DFT results

Q: What does PBEsol give for hexagonal MoWN2 (space group No. 187)?
A: The formation energy per atom is -0.44 eV per atom.

Task: estimate the LDA result for a sheet of GaNbS2Se2 (space group Pm) (1 layer) (remark: doubtful: it includes the strain energy of another functional's geometry).
Answer: formation energy per atom -0.62 eV per atom

Task: estimate the PET-OMat-S (machine-learned potential) result for monoclinic Al3Ga2As5 (space group No. 8).
Answer: formation energy per atom -0.42 eV per atom

Q: What does rSCAN give for trigonal Ga2AlIn3N6 (space group No. 157) (remark: doubtful: it includes the strain energy of another functional's geometry)?
A: The formation energy per atom is -0.48 eV per atom.

Q: What does PBEsol give for Mg2Sr Laves phase?
A: The formation energy per atom is -0.11 eV per atom.
In experiments on Mg2Sr (P63/mmc), the formation enthalpy is -0.0737 eV/atom (Laves phase).

Task: estimate the PBE+D3(BJ) result for rhombohedral NbSSe (space group No. 160).
Answer: formation energy per atom -1.03 eV per atom

Task: estimate the PBE result for monoclinic Sn4Pb2S3Se3 (space group No. 6).
Answer: formation energy per atom -0.46 eV per atom

Q: What does optB86b-vdW give for a two-dimensional structure of monoclinic MoSeTe (space group No. 12) (1L) (remark: doubtful: it includes the strain energy of another functional's geometry)?
A: The formation energy per atom is -0.37 eV per atom.

Task: estimate the r2SCAN result for monoclinic TiWO4 (space group No. 8).
Answer: formation energy per atom -2.57 eV per atom

Task: estimate the PBE result for orthorhombic NbTaHf2B8 (space group No. 47) (remark: doubtful: it includes the strain energy of another functional's geometry).
Answer: formation energy per atom -0.88 eV per atom

Q: What does PET-OMAD-S (machine-learned potential) give for a two-dimensional structure of monoclinic TlAuI4 (space group No. 14) (1L) (remark: doubtful: it includes the strain energy of another functional's geometry)?
A: The formation energy per atom is -0.33 eV per atom.

Task: estimate the SevenNet-0 (machine-learned potential) result for triclinic ZrHf2Si3O12 (space group No. 1).
Answer: formation energy per atom -3.05 eV per atom